aqueous cleavage of the Si-O bond of Si(OH)-O at a corner of the prism Si6O9, on the edge between its two triangles, whose other corners bear H (a cluster model of SiO2) by OH⁻, extra explicit waters: 3, etchant: 1 M, mechanism: associative
functional: r2SCAN-D4/SMD//B3LYP-D4
remark: this method missed its lab check; the change with temperature is unreliable
log10 of the Eyring rate constant per bond (s⁻¹) at 80 °C and 1 M etchant: 2.9

the aqueous cleavage of the Si-C bond of SiF3-CH3 (a cluster model of a low-k organosilicate) by HF, 6 further explicit waters, etchant at 1 mol/L, associative path
functional: ωB97M-V/C-PCM//B3LYP-D4
remark: this method missed its lab check; the change with temperature is unreliable
log10 of the Eyring rate constant per bond (s⁻¹) at 80 °C and 1 M etchant: -11.8

Si-Si bond oxidation by H2SO5 in water (silicon cluster model SiH2(SiH3)-SiH3), one-step oxidation by 1 molar preassociated etchant with 3 added explicit waters
functional: r2SCAN-D4/SMD//B3LYP-D4
remark: this method missed its lab check; the change with temperature is unreliable
log10 of the Eyring rate constant per bond (s⁻¹) at 80 °C and 1 M preassociated etchant: -0.7
log10 of the Eyring rate constant per bond (s⁻¹) at 130 °C and 1 M preassociated etchant: 0.0

hydrolytic cleavage of the silicon–oxygen bond of the SiO2 model compound Si(OSiH3)2F-OSiH3 facilitated by aqueous HF, extra explicit waters: 3, etchant: 1 M, mechanism: associative
functional: r2SCAN-D4/SMD//B3LYP-D4
remark: this method missed its lab check; the change with temperature is unreliable
log10 of the Eyring rate constant per bond (s⁻¹) at 80 °C and 1 M etchant: 2.5

the aqueous cleavage of the In-N bond of In(OH)2(H2O)-NHIn(OH)2(H2O) (a cluster model of InN) by H2O2 (keeping its O-O bond), 3 further explicit waters, etchant at 1 mol/L, a path on which the metal first binds the new group
functional: LC-ωPBE-D3(BJ)/SMD//B3LYP-D4
remark: this method missed its lab check; the change with temperature is unreliable; the metal has fewer neighbors than in many solids, so may react far more easily than its film; the metal may hold too few waters; ωB97M-V's barriers on metals are below measured ones; forms with a further bridge, which can be much lower, were left out
log10 of the Eyring rate constant per bond (s⁻¹) at 80 °C and 1 M etchant: 2.4

H2SO4-assisted SiF3-N(SiH3)2 + H2O reaction (aqueous Si–N cleavage, silicon nitride cluster model), microsolvated by 3 additional H2O, c(preassociated etchant) = 1 mol/L, associative path
functional: PBE0-D3(BJ)/SMD//B3LYP-D4
remark: this method missed its lab check; the change with temperature is unreliable; ωB97M-V's Si-N barriers are far below those from measured etch rates
log10 of the Eyring rate constant per bond (s⁻¹) at 80 °C and 1 M preassociated etchant: 3.2
log10 of the Eyring rate constant per bond (s⁻¹) at 160 °C and 1 M preassociated etchant: 3.2

H3O⁺-assisted cleavage of the Al–O bond by HF in water for the AlF2(H2O)-OAl(OH)2(H2O) cluster model of Al2O3, 3 additional explicit water molecules, 1 M preassociated etchant, incoming ligand binds to the metal first
functional: PBE0-D3(BJ)/SMD//B3LYP-D4
remark: this method missed its lab check; the change with temperature is unreliable; the metal has fewer neighbors than in many solids, so may react far more easily than its film; the metal may hold too few waters; ωB97M-V's barriers on metals are below measured ones; forms with a further bridge, which can be much lower, were left out
log10 of the Eyring rate constant per bond (s⁻¹) at 80 °C and 1 M preassociated etchant: 7.0

aqueous cleavage of the Si-O bond of Si(OH)2-O in the ring Si(OH)2O(Si(OH)2O) (a cluster model of strained SiO2) by water, +3 explicit H2O, pure H2O, associative
functional: ωB97M-V/C-PCM//B3LYP-D4
remark: this method missed its lab check; the change with temperature is unreliable
log10 of the Eyring rate constant per bond (s⁻¹) in pure water at 80 °C: 9.1
log10 of the Eyring rate constant per bond (s⁻¹) in pure water at 160 °C: 8.2

Zr-O bond breaking by HF2⁻(aq) in ZrO2 modeled as a Zr(OH)3-OZr(OH)3 cluster, microsolvated by 3 extra waters, 1 mol/L etchant, metal binds the entering ligand first
functional: ωB97M-V/C-PCM//B3LYP-D4
remark: this method missed its lab check; the change with temperature is unreliable; the metal has fewer neighbors than in many solids, so may react far more easily than its film; the metal may hold too few waters; ωB97M-V's barriers on metals are below measured ones; forms with a further bridge, which can be much lower, were left out
log10 of the Eyring rate constant per bond (s⁻¹) at 80 °C and 1 M etchant: 3.0

Si–O bond cleavage in Si(OSiH3)2F-OSiH3 (a cluster model of SiO2) by H2O2 in aqueous solution with the reagent's O–O bond left intact, extra explicit waters: 3, etchant: 1 M, mechanism: associative
functional: LC-ωPBE-D3(BJ)/SMD//B3LYP-D4
remark: this method missed its lab check; the change with temperature is unreliable
log10 of the Eyring rate constant per bond (s⁻¹) at 80 °C and 1 M etchant: -1.7

Si-O bond breaking by OH⁻(aq) in SiO2 modeled as a Si(OH)2F-OSiH3 cluster, extra explicit waters: 3, etchant: 1 M, mechanism: associative
functional: ωB97M-V/C-PCM//B3LYP-D4
remark: this method missed its lab check; the change with temperature is unreliable
log10 of the Eyring rate constant per bond (s⁻¹) at 80 °C and 1 M etchant: 5.8

aqueous reaction Al(OH)2(H2O)-OSi(OH)3 + HBr (Al–O cleavage, Al silicate cluster model), 3 additional explicit water molecules, 1 M preassociated etchant, incoming ligand binds to the metal first
functional: LC-ωPBE-D3(BJ)/SMD//B3LYP-D4
remark: this method missed its lab check; the change with temperature is unreliable; the metal has fewer neighbors than in many solids, so may react far more easily than its film; the metal may hold too few waters; ωB97M-V's barriers on metals are below measured ones; forms with a further bridge, which can be much lower, were left out
log10 of the Eyring rate constant per bond (s⁻¹) at 80 °C and 1 M preassociated etchant: 4.1

aqueous cleavage of the Si-H bond of Si(AsH2)(SiH3)(OH)-H (a cluster model of silicon with arsenic) by HF2⁻, extra explicit waters: 3, etchant: 1 M, mechanism: associative
functional: LC-ωPBE-D3(BJ)/SMD//B3LYP-D4
remark: this method missed its lab check; the change with temperature is unreliable
log10 of the Eyring rate constant per bond (s⁻¹) at 80 °C and 1 M etchant: 1.8

aqueous cleavage of the Si-O bond of Si(OH)-O at a bridgehead of the cage Si(OSiH2O)3SiH (a cluster model of SiO2) by acid hydrolysis with H3O⁺, extra explicit waters: 3, etchant: 1 M, mechanism: associative
functional: LC-ωPBE-D3(BJ)/SMD//B3LYP-D4
remark: this method missed its lab check; the change with temperature is unreliable; probably too high, as the hydronium must stay beside the bond
log10 of the Eyring rate constant per bond (s⁻¹) at 80 °C and 1 M etchant: -2.1
log10 of the Eyring rate constant per bond (s⁻¹) at 160 °C and 1 M etchant: -1.4

aqueous-phase Si–N bond breaking by HF in silicon nitride modeled by the Si(NHSiH3)(OH)2-NHSiH3 cluster, extra explicit waters: 3, etchant: 1 M, mechanism: associative
functional: PBE0-D3(BJ)/SMD//B3LYP-D4
remark: this method missed its lab check; the change with temperature is unreliable; another path, with a much lower barrier, may be taken instead; ωB97M-V's Si-N barriers are far below those from measured etch rates
log10 of the Eyring rate constant per bond (s⁻¹) at 80 °C and 1 M etchant: 3.1

Si–N bond scission by aqueous HF/HCl in the SiN_x model cluster Si(NHSiH3)2F-NHSiH3, microsolvated by 3 additional H2O, c(preassociated etchant) = 1 mol/L, associative path
functional: LC-ωPBE-D3(BJ)/SMD//B3LYP-D4
remark: this method missed its lab check; the change with temperature is unreliable; ωB97M-V's Si-N barriers are far below those from measured etch rates
log10 of the Eyring rate constant per bond (s⁻¹) at 80 °C and 1 M preassociated etchant: 5.7